Compound; Case; Method; Remark; d_min(U–first shell) [angstrom]; Maximum first-shell bond length around uranium [angstrom]
alpha-UH2O4; +2% biaxial strain in the (100) plane; r2SCAN meta-GGA; doubtful: two programs disagree under PBEsol; 1.785; 1.785